Formula; Symmetry; Method; Result
KIrTeO6; Imma, #74; r²SCAN; "mean Bader effective charge Q_B of K 0.92 e; mean Bader effective charge Q_B of Ir 2.16 e; mean Bader effective charge Q_B of Te 3.44 e; mean Bader effective charge Q_B of O -1.08 e"
TaMo2Te2Se4; P3m1, #156; r2SCAN+rVV10; "mean Bader effective charge Q_B of Ta 1.06 e; mean Bader effective charge Q_B of Mo 1.09 e; mean Bader effective charge Q_B of Te -0.52 e; mean Bader effective charge Q_B of Se -0.55 e"
Sr2CuPuS5; Cmc2_1, #36; r²SCAN; "mean Bader effective charge Q_B of Sr 1.55 e; mean Bader effective charge Q_B of Cu 0.59 e; mean Bader effective charge Q_B of Pu 1.93 e; mean Bader effective charge Q_B of S -1.13 e"
ordered Ba0.5Sr0.5Au5; Pmmm, #47; r²SCAN; "mean Bader effective charge Q_B of Ba 1.41 e; mean Bader effective charge Q_B of Sr 1.52 e; mean Bader effective charge Q_B of Au -0.29 e"